Calculations on platinum on the titanium site in rutile (O2Ti) (spin magnetic moments of 0 and 1 μB in charge states 0 and -1, respectively) with HISS + one-dimensional multiphonon theory with HSE06 coupling (remark: depends on the cell's size; from an extrapolated curve; such values missed their lab check badly, and real capture can be far faster) yield a direct NMP electron capture cross section, 300 K, charge state 0 of 7.9e-16 cm².
Calculations on hafnium on the gallium site in 3C-GaP (spin magnetic moments of 0 and 1 μB in charge states +1 and 0, respectively) with HISS (remark: such barriers missed their lab check, and real ones can be far lower) yield an electron capture barrier from Marcus theory (initial charge state +1) of 1.20 eV.
With HSE06 ΔSCF on r²SCAN+rVV10 geometries, we obtain for a Si atom (in Cl2HO3Si; bonded to O and 2 Cl, and to O of the surface) of the adsorbed product of the step O-SiHCl2* + O3 → O-SiCl2(OOOH)* (earlier: SiHCl3 binds at O-H and loses Cl as HCl) on hydroxylated α-cristobalite SiO2(101) (single silanols, 4.9 OH/nm²) (surface coverage 0.61 nm⁻²) (remark: its lab check passed, but had no case like this; the product may have lower forms) a Si 2p3/2 BE (vs. E_vac of the adsorbate-free surface, one-point calibration to experiment) of 109.25 eV and an E_B(Si 2p3/2) − E_B(substrate Si 2p3/2) of 0.56 eV.
Calculations on the elementary step COOH* → CO* + OH* on Ti5Si3(0001) with mixed Si/Ti termination with r²SCAN+rVV10//rev-vdW-DF2 (remark: not checked against measurements; run without spin, with rev-vdW-DF2's change with spin added; the program warned about an electronic state) yield an energy of reaction with all species adsorbed separately of -2.36 eV.
With r²SCAN+rVV10, we obtain for the band of the Mo-O stretch of O bonded to Mo (one mode per cell) at the reacting site after the step O-MoO2Cl* + H2O → O-MoO2(OH)* + HCl (earlier: MoO2Cl2 binds at O-H and loses Cl as HCl) on InGaZnO4 (amorphous, surface OH: 6.9 nm⁻²) (1.2 nm² supercell) (remark: not checked against measurements; one small patch, and a learned potential made the glass; the product may have lower forms) an I_IR per cell (E ⊥ surface) of 14 km/mol.
With hybrid DFT (HSE06), we obtain for H interstitial in amorphous In-Hf-Zn-O (In:Hf:Zn = 3:1:2) (sample #6, 145 atoms) (remark: a learned potential made the glass; the activation energy is too high, to judge by measurements on In-Ga-Zn oxides; corrected for the glass's own relaxation) an effective long-range hopping barrier with the deepest site as energy zero, charge +1 of 1.70 eV.
Calculations on the gas-phase reaction BCl3 + PH3 → BCl2PH2 + HCl with transition-state theory with Eckart tunneling on ωB97M-V//ωB97X-D3(BJ) (remark: this method missed its lab check on rates) yield a log10 of the high-pressure-limit rate constant (cm³ molecule⁻¹ s⁻¹) at 100 °C of -32.2, a log10 of the high-pressure-limit rate constant (cm³ molecule⁻¹ s⁻¹) at 200 °C of -28.1, a log10 of the high-pressure-limit rate constant (cm³ molecule⁻¹ s⁻¹) at 300 °C of -25.3 and a log10 of the high-pressure-limit rate constant (cm³ molecule⁻¹ s⁻¹) at 400 °C of -23.4.
With r²SCAN with HSE06 band edges, we obtain for interstitial Au in CaF2 (Fm-3m) (with the pure elements as reservoirs) (remark: a lower state may be missing; not checked against measurements) an energy of defect formation with the Fermi level at the gap centre of 5.27 eV and a preferred defect charge q with the electron chemical potential at mid-gap of 1 e.
With HSE06+rVV10 on r²SCAN+rVV10 geometries, we obtain for Cd adatom on free-standing O-doped 1H-MoTe2 monolayer (one upper-face Te replaced by O) (remark: not checked against measurements) an activation energy for passing through the sheet from above, starting from the landing site of 2.74 eV and a crossing barrier from the lower face to the upper face, with the landed adatom as initial state of 2.40 eV.
Calculations on the vacancy–sulfur complex (v_O–S_O) in m-HfO2 (charge -1, spin 1/2, on the O site with 3 Hf at a mean 2.08 Å and the O site with 3 Hf at a mean 2.08 Å, about C1 symmetry, nucleus: S with 4 Hf at 2.37 to 3.03 Å and 1 O at 2.72 Å, part of the defect, 2.37 Å from the atom with the most spin) with r²SCAN on HSE06 geometries (remark: this charge is never the stable one) yield a ³³S NQCC of -5.94 MHz and a spin-up minus spin-down electron count in the atom's Voronoi cell of 0.037 electrons.
With ωB97X-D3(BJ), we obtain for the reactant complex of the gas-phase protolysis TaH3Cp2 + CH3CH2OH → TaH2(CH3CH2O)Cp2 + H2 (multiplicity: singlet) an interatomic distance for the H-H bond made in the reaction of 1.78 Å and a H–H Mayer bond order (bond formed in the reaction) of 0.08.
With dielectric-dependent r²SCAN hybrid on r²SCAN geometries, we obtain for Be on Si's site at the Lomer edge dislocation in Si (Fd-3m) (Burgers vector 1/2⟨110⟩, line along ⟨110⟩, glide plane (001), core structure: 5/7 ring, one defect per 15.4 Å of line) (remark: the same calculation in r2SCAN missed its lab check; the crystal between the cell's cores is strongly sheared) a binding energy to the dislocation in charge state -2 (positive = attractive) of 0.65 eV.
Calculations on a C atom (in C4H10O2Sb; bonded to 3 H and C; one of 2 alike) of the adsorbed product of the step O-H* + Sb(OEt)3 → O-Sb(OEt)2* + EtOH on hydroxyl-covered (0001) face of alpha-Al2O3 bearing 15.3 bridged OH groups per square nanometre (surface coverage 0.73 nm⁻²) with r²SCAN on r²SCAN+rVV10 geometries (remark: the product may have lower forms) yield a net Bader charge of the carbon atom in the ground state of -0.02 e and an initial-state C 1s CLS range over like atoms (max − min) of 0.06 eV.
Calculations on the reaction NH3(g) + Cl* → NH2* + HCl(g) (exchange with a surface group; the molecule's H atom bonds to the surface group's Cl atom, and the rest of the molecule stays on the surface) at a surface Ga atom on otherwise clean GaN(10-10) surface (H bonded to a neighbouring N, A = 1.32 nm² per cell) with HSE06-D3(BJ)//r²SCAN+rVV10 (remark: not checked against measurements) yield a reactant adsorption energy (negative if bound) of -1.89 eV, a ΔE_rxn from the separated reactants to the separated products of 1.55 eV, a reaction energy ΔE, separated reactants → adsorbed products (before desorption) of 0.90 eV and a product desorption energy of 0.65 eV.
Calculations on an O atom (bonded to 3 In and 1 Zn; 3.29 Å from the defect) at an O vacancy holding one H (charge +1; as H on metal; the missing O was bonded to 2 In and 2 Zn; nearest metals Zn at 1.9 Å, In at 2.2 Å, In at 2.3 Å, Zn at 2.7 Å and In at 3.8 Å) in amorphous In-Zn oxide (In:Zn = 5:1) with DFT (r2SCAN) (remark: not checked against measurements; a learned potential made the glass; without the cell's charged background, about 0.2 eV higher per unit of positive charge; with the core hole its sign may differ) yield an initial-state O 1s core-level binding energy shift relative to the O average in the defect-free film of 0.32 eV and an initial-state contribution to the O 1s binding energy shift, referenced to the same atom with no defect present of 0.00 eV.
Calculations on the reaction MoBr4(g) + 1/2 N2H4(g) → MoN(s) + 2 Br2(g) + H2(g) with r²SCAN+rVV10//rev-vdW-DF2 (remark: this method missed its lab check, putting depositions too far uphill) yield an electronic energy of reaction of 2.11 eV, a reaction free energy at 200 °C with each gas at 1 bar of 1.23 eV, a reaction free energy at 300 °C with each gas at 1 bar of 1.10 eV and a reaction free energy at 400 °C with each gas at 1 bar of 0.97 eV.
Calculations on Ta at the Σ7 symmetric tilt GB with (321) boundary plane and [-111] rotation axis in fcc Cu (Cu substitutional site, 3.4 Å off the boundary plane, 1 solute/0.96 nm²) with DFT (r2SCAN) (remark: this method missed its lab check) yield an energy change on moving the solute from a substitutional site in bulk Cu to the segregation site of -0.34 eV.
Calculations on an O atom (bonded to 3 In and 1 Zn; 3.68 Å from the defect) at an O vacancy holding one H (charge +1; as H on metal; the missing O was bonded to 4 In; nearest metals In at 2.0 Å, In at 2.0 Å, In at 2.3 Å, In at 3.6 Å and In at 3.6 Å) in a-In–Ga–Zn–O with cation ratio In:Ga:Zn = 5:1:3 with HSE06 on r²SCAN geometries (remark: such values missed their lab check; a learned potential made the glass) yield a C_Q (e²qQ/h) of ¹⁷O of 1.50 MHz.
Calculations on an O vacancy near the interface of the (001) face of monoclinic HfO2 on amorphous SiO2 (6.0 Å into the amorphous SiO2 from interface 1, total charge 0, reaction: Si-Si + HCl → Si-Cl + H-Si) with DFT (r2SCAN) (remark: one path at one site in one model; not checked against measurements) yield an apparent reaction barrier measured from the isolated neutral site and gaseous HCl of 1.41 eV and a final-state energy on the reaction path, measured from the unreacted neutral site and isolated HCl of -0.50 eV.
With r²SCAN+rVV10, we obtain for a surface Ir atom (bonded to 9 Ir, and to Ti of the adsorbate; 0.1 Å above the adsorbate-free surface's top heavy atom) beside intact adsorbed TiBr4 on bare Ir(111) (coverage 0.98 per nm²) a smallest bonded Ir–Ir distance of 2.66 Å, a longest Ir–Ir bond of 2.81 Å and a length of the Ir-Ti bond to the adsorbed species of 2.35 Å.
With rev-vdW-DF2//r²SCAN+rVV10, we obtain for the etch step (*Ge)(*Si)(*SiH)GeF + HF(g) + H2O(g) → (*Ge)(*Si)GeF2 + *SiH2 + H2O(g) (HF breaking the Ge-Si dimer bond, with H2O as the proton's relay) on Si0.5Ge0.5(100)(2×1) with two H per dimer (one on each atom) (at the Ge initially bonded to F (1.77 Å), Si (2.40 Å), Si (2.46 Å) and Ge (2.44 Å), breaking its 2.46 Å bond, 1.22 nm² cell) (remark: not checked against measurements; one random arrangement of the alloy) an E_coads (both molecules before reaction, negative when bound) of -0.94 eV, a ΔE (separated reactants → separated products) of -0.69 eV, an energy of the adsorbed products relative to the separated reactants of -0.95 eV and a desorption energy of the gas-phase product of 0.26 eV.
With r²SCAN on HSE06 geometries, we obtain for the lanthanum–gallium complex (La_Zr–Ga_Zr) in monoclinic O2Zr (charge -1, spin 1/2, about C1 symmetry, nucleus: O with 1 Ga at 1.93 Å, 1 O at 2.12 Å, 1 Zr at 2.13 Å and 1 La at 2.48 Å, 2.12 Å from the atom with the most spin) (remark: this charge is never the stable one; the sign means little, as η is near 1) a C_Q(¹⁷O) of 6.41 MHz.
With TASK, we obtain for Sb replacing the dangling-bond Ge (backed by two Ge and one O) near Al2O3 on Ge(001) (0.8 Å into the germanium from its upper (001) interface with Al2O3 (interface 1)) (remark: one site in one model; shallow levels aren't counted) a ground-state charge state in the p-type limit (E_F at the Ge VBM) of 0.00 e and a stable charge state at the Ge CBM of -2 e.
Calculations on one O atom captured by the Mo monovacancy in MoP (#187) (O coordinated by 2 Mo and 4 P, vacancy formation energy included, O from H2O releasing H2, removed Mo referenced to elemental Mo) with r²SCAN+rVV10 on rescaled r²SCAN geometries (remark: not checked against measurements) yield a solution energy without ZPE correction of 4.11 eV and an energy of dissolution (r2SCAN ZPVE included) of 3.87 eV.
With DFT (r2SCAN), we obtain for Mg at the (11-24)[1-100] symmetric tilt grain boundary in hcp Ru (substituting on the most open Ru site, one solute atom per 0.65 nm²) (remark: this method missed its lab check) an energy change on moving the solute from a substitutional site in bulk Ru to the segregation site of -1.04 eV.
Calculations on an In atom (with a share of the trapped electrons; neighbours O at 2.12, 2.16 and 2.25 Å; nearest metal Zn at 2.80 Å; 1.58 Å from the defect) at an O vacancy with one H 2.2 Å away (charge -1; as H on metal; the missing O was bonded to 2 In and 1 Zn; the metals nearest to the vacant site are In at 1.6 Å, Zn at 1.7 Å, In at 2.4 Å, Ga at 3.3 Å and In at 3.5 Å) in a-In–Ga–Zn–O with cation ratio In:Ga:Zn = 3:1:1 with r²SCAN ΔSCF (remark: not checked against measurements; a learned potential made the glass; it may ionize in a larger cell; metals trap two of the electrons, and in HSE06 such forms are almost never as stable as charge +1; without the cell's charged background, about 0.2 eV higher per unit of positive charge) yield an In 3d core-level binding energy shift relative to the In average in the defect-free film of -0.43 eV.
Calculations on the band of the symmetric Si-C stretch of CH3 bonded to Si (one mode per cell) at the reacting site after the step SiMe3(NMe2) → SiMe3* + NMe2* on bare beta-Si3N4 (0001) (1.5 nm² supercell) with DFT-PBEsol (remark: the product may have lower forms) yield an avg. bond length (stretching bonds) of 1.867 Å.
Calculations on a Ga atom (bonded to 4 O; 3.28 Å from the defect) at an O vacancy holding one H (charge -1; as H on metal; the missing O was bonded to 3 Ga; nearest metals Ga at 1.5 Å, Ga at 1.8 Å, Ga at 2.2 Å, Ga at 3.3 Å and Ga at 3.4 Å) in amorphous Ga2O3 (a-Ga2O3) with DFT (r2SCAN) (remark: such values missed their lab check; a learned potential made the glass; metals trap two of the electrons) yield a ⁷¹Ga quadrupole coupling C_Q (eQV_zz/h) of -25.2 MHz and an asymmetry η_Q of the quadrupole coupling tensor of 0.29.
With r²SCAN+rVV10 with HSE06 band edges, we obtain for palladium on the germanium site in orthorhombic GeSe (remark: a charge may not be stable) a ZPL (h⁺ capture at q = -2) of 0.72 eV.
Calculations on a shorted KNbO3-based FeCAP (P4mm phase, (001) orientation) with Pt(001) electrodes (16 cation planes, bottom interface NbO2-terminated, top interface KO-terminated, fcc Pt electrodes taking the film's in-plane lattice constant, abrupt single-domain, final polarization toward the top from spontaneous switching of the opposite starting polarity, planes counted from the bottom) with r²SCAN+rVV10 (remark: not checked against measurements) yield an average atoms-in-molecules (AIM) charge per cation in cation layer 13 of 2.84 e, an average atoms-in-molecules (AIM) charge per cation in cation layer 14 of 0.83 e, an average atoms-in-molecules (AIM) charge per cation in cation layer 15 of 2.80 e and an average atoms-in-molecules (AIM) charge per cation in cation layer 16 of 0.80 e.
Calculations on Ce on Al's site in Ga3AlP4 (P-43m) (an ordered alloy) with DD-RSH-CAM yield a distance between Ce and its nearest neighbor P in the 0 charge state of 2.70 Å and an off-center displacement of Ce (charge state 0) of 0.12 Å.
With HSE06 on r²SCAN+rVV10 geometries, we obtain for Be-doped monoclinic HfO2 (P21/c) with Be on 3.12% of cation sites and charge-compensating vacancies on 1.56% of O sites (ε_xx = ε_yy = -2% referred to the polar phase's (111) plane, this phase's own lowest-energy orientation, one SQS realization, Hf31BeO63) (remark: not checked against measurements; the monoclinic phase is strongly distorted) a relative energy with respect to the ferroelectric Pca2_1 film of -42.3 meV per formula unit.